Computed values

Calculations on TaW2 (P63/mmc, No. 194) with PET-OMat-S (machine-learned potential) yield a compression modulus of 235 GPa.